Simulation summary

According to DFT (LDA), MgCo$_{4}$Ge$_{6}$ (I$\bar{4}$2m, No. 121) has a density of states within about 0.4 eV of the Fermi level of 0.344 states/eV per atom.
According to DFT (LDA), Ge substituting for As in In2PAs (P4/mmm) (1 in 8) has a density of states within about 0.4 eV of the Fermi level of 0.528 states/eV per atom.
At the DFT-r2SCAN level, Cd substituting for Mg in MgSc3Ir2 (P4/mmm) (1 in 4) shows a density of states within about 0.4 eV of the Fermi level of 0.473 states/eV per atom.
At the DFT-PBEsol level, neutral titanium on the ruthenium site (TiRu) (site 1 of 2) in Ti$_{8}$Ru$_{3}$Pd (P4/mmm, No. 123) (48-atom cell) shows a density of states within about 0.4 eV of the Fermi level of 0.982 states/eV per atom.
According to DFT (LDA), a neutral Al vacancy (site 3 of 3) in AgAl5 (P4/mmm) (24-atom cell) has a density of states within about 0.4 eV of the Fermi level of 0.394 states/eV per atom.
At the r2SCAN+D3(BJ) level, a nitrogen dopant on a selenium site (N$_{\mathrm{Se}}$) (next to 1 Sn and 2 V) in VSnS$_{2}$Se$_{2}$ (Cm, No. 8) (1 in 12) shows a density of states within about 0.4 eV of the Fermi level of 0.361 states/eV per atom, a spin polarisation near the Fermi level of 58.49 %, a net spin moment of the cell of 5.019 μB and a largest spin moment on one atom of 1.353 μB.
According to DFT-HSE06, FePd$_{7}$ (Fm$\bar{3}$m, No. 225) has a density of states within about 0.4 eV of the Fermi level of 0.526 states/eV per atom, a spin polarisation near the Fermi level of -66.59 % and a largest spin moment on one atom of 3.852 μB.
At the DFT-PBEsol level, a lead dopant on a silver site (PbAg) (next to 10 Ag and 2 Sn) in Ag$_{5}$Sn (R32, No. 155) (1 in 20) shows a density of states within about 0.4 eV of the Fermi level of 0.276 states/eV per atom.
According to DFT-r2SCAN, WTi2O6 (C222) has a density of states within about 0.4 eV of the Fermi level of 0.307 states/eV per atom, a spin polarisation near the Fermi level of 40.21 % and a largest spin moment on one atom of 0.566 μB.
At the DFT-PBEsol level, a bismuth dopant on an indium site (BiIn) in fluorite-type AuIn$_{2}$ (1 in 16) shows a density of states within about 0.4 eV of the Fermi level of 0.342 states/eV per atom.
At the BEEF-vdW level, an iridium dopant on a rhodium site (IrRh) in Mg$_{2}$RhAl$_{3}$ (R$\bar{3}$m, No. 166) (25% Ir) shows a density of states within about 0.4 eV of the Fermi level of 0.363 states/eV per atom.
According to DFT-PBEsol, Nb$_{2}$Mn$_{3}$Ge (P6$_{3}$/mmc, No. 194) has a density of states within about 0.4 eV of the Fermi level of 1.071 states/eV per atom, a spin polarisation near the Fermi level of 46.29 %, a shear modulus (Hill average) of 97.35 GPa, a Young's modulus (Hill average) of 256.0 GPa, an elastic constant C11 of 357.9 GPa and an elastic constant C12 of 178.6 GPa.
At the MS1 level, CoPdSi (P4/nmm, No. 129) shows a density of states within about 0.4 eV of the Fermi level of 0.734 states/eV per atom.
According to DFT-HSE06, Ni substituting for Mn in PtMn (P4/mmm) (1 in 16) has a density of states within about 0.4 eV of the Fermi level of 0.258 states/eV per atom, a spin polarisation near the Fermi level of 3.42 %, a net spin moment of the cell of 3.182 μB and a largest spin moment on one atom of 4.407 μB.
At the DFT-PBEsol level, Ru$_{4}$Cu$_{3}$Al$_{7}$ (P4/mmm, No. 123) shows a density of states within about 0.4 eV of the Fermi level of 0.360 states/eV per atom, a shear modulus (Hill average) of 95.39 GPa, a Young's modulus (Hill average) of 242.3 GPa, an elastic constant C11 of 279.0 GPa, an elastic constant C12 of 130.6 GPa and an elastic constant C13 of 121.8 GPa.
At the TM level, LaPd$_{5}$Ge$_{2}$ (C2/m, No. 12) shows a density of states within about 0.4 eV of the Fermi level of 0.488 states/eV per atom.